SiO2 glass of ordinary density modelled by the bond-switching method, reaction Si-O + HBr → Si-Br + H-O of one molecule with one Si-O bond, at the bond with the most stable TS found | rev-vdW-DF2 on r2SCAN+rVV10 geometries (remark: barely checked against measurements; the glass is a bond-switching model; probably about 0.2 eV too low, to judge by coupled cluster on molecules; the attacked bond doesn't fully break) | Ea (from the molecule's lowest state next to the bond) 0.39 eV
Ge(110), with one H on each top Ge atom, etch step Cl2(g) → Cl (on a further Ge) + Cl (on the site's own Ge and its neighbour Ge), with the surface's Ge-Ge and Ge-Ge parted (the first reaction of Cl2 near the Ge-Ge back bond of (*Ge)(*GeH)2GeCl), 1.36 nm² cell | rev-vdW-DF2//r2SCAN+rVV10 (remark: r2SCAN+rVV10 missed its lab check on barriers; another bond may react more easily) | energy barrier from the adsorbed state 0.43 eV | ETS − E_separated reactants 0.15 eV | reverse reaction barrier 0.97 eV | overall barrier (largest rise from any state to a later one) 0.43 eV
β-Si3N4(0001) with OH and NH coverages of 6.0 and 6.0 nm⁻², etch step (*N)SiF3 + HF(g) + H2O(g) → *NH + H2O(g) + SiF4(g) (HF breaking the last Si-N back bond, with H2O as the proton's relay; once the site has reacted with 2 HF), 1.50 nm² surface cell | HSE06-D3(BJ)//r2SCAN+rVV10 with a ωB97M-V cluster correction (remark: r2SCAN+rVV10 missed its lab check on barriers; the adsorbed state has already changed a bond; the reference surface relaxed to a lower form; the surface is metastable, as it has a lower form) | activation energy Ea with respect to the adsorbed reactant state 1.59 eV
H-passivated GaN(0001), reaction N2H4(g) + H* → N2H3* + H2(g) (exchange with a surface group; the molecule's H atom bonds to the surface group's H atom, and the rest of the molecule stays on the surface) at a surface Ga atom, fractional H surface coverage 0.75, slab supercell with 1.05 nm² surface area per side | HSE06-D3(BJ)//r2SCAN+rVV10 (remark: not checked against measurements) | Ea from an intermediate 1.87 eV | ETS − E(separated reactants) -0.44 eV | reverse activation energy from an intermediate 1.20 eV
Si(111):H (1 H per top Si), etch step (*Si)GeH2(OH) + HF(g) + H2O(g) → *SiH + GeH2F(OH)(g) + H2O(g) (HF breaking the last Ge-Si back bond, with H2O as the proton's relay), 1.15 nm² surface cell | rev-vdW-DF2//r2SCAN+rVV10 (remark: r2SCAN+rVV10 missed its lab check on barriers; a higher saddle may lie on the way; a lower path may exist; the reference surface relaxed to a lower form; the saddle covers only part of the step) | activation energy Ea with respect to the adsorbed reactant state 1.83 eV | energy of the transition state with respect to the infinitely separated reactants 0.89 eV | activation energy of the reverse reaction starting from the adsorbed products 1.54 eV
otherwise H-covered Si(001)-2×1 with rebonded SB steps, reaction Br* + H* → HBr(g) (recombinative desorption) at the two atoms of the upper terrace's last dimer (Si-Br and Ge-H), 4.73 nm² cell | r2SCAN+rVV10 (remark: this method missed its lab check on barriers; a lower path may exist; no saddle was found) | activation energy 2.71 eV
La2Si2O7 glass, reaction Si-O + HBr → Si-Br + H-O of one molecule with one Si-O bond, at the bond with the most stable TS found | r2SCAN+rVV10 (remark: barely checked against measurements; a learned potential made the glass; probably about 0.2 eV too low, to judge by coupled cluster on molecules; the search is unsure in glasses with a metal; the molecule may have easier ways to react; counts from a state in which the molecule or bond has already parted; the molecule is no longer intact at the start) | Ea (from the molecule's lowest state next to the bond) 0.45 eV
hydroxylated Al2O3(0001) facet (alpha phase, bridge-site OH at 15.3 per nm²), etch step *Al + *OH + HF(g) + H2O(g) → *Al-F + H2O(g) + H2O(g) (HF turning OH into H2O, with H2O as the proton's relay), 1.37 nm² surface cell | r2SCAN+rVV10 (remark: not checked against measurements; a lower path may exist; a surface atom is also pulled from its site) | energy barrier from the adsorbed state 1.61 eV | ETS − E_separated reactants 0.22 eV | activation energy of the reverse reaction, measured from the adsorbed products 0.36 eV
clean GaAs(110) surface under +3.0% in-plane strain, reaction AsH3(g) → AsH2* + H* (dissociative adsorption; AsH2 goes to the Ga atom and H to the As atom) at two bonded surface atoms (bare Ga and bare As), 1.44 nm² surface cell | rev-vdW-DF2//r2SCAN+rVV10 (remark: r2SCAN+rVV10 missed its lab check on barriers) | energy barrier measured from the adsorbed state 1.08 eV | ETS − E(separated reactants) 0.57 eV | Ea,rev 1.22 eV
hydroxylated monoclinic HfO2(-111) with 2.3 terminal and 2.3 bridging OH/nm², reaction O-H* + Sb(OEt)3 → O-Sb(OEt)2* + EtOH (first ligand exchange), 1.31 nm² surface cell | ωB97M-V//r2SCAN+rVV10 (remark: r2SCAN+rVV10 missed its lab check on barriers; crowded by its periodic images; other bonds change too; the saddle may be that of another motion) | energy barrier measured from the adsorbed state 0.47 eV | ETS − E(separated reactants) -2.03 eV | reverse reaction barrier relative to the adsorbed product state 0.25 eV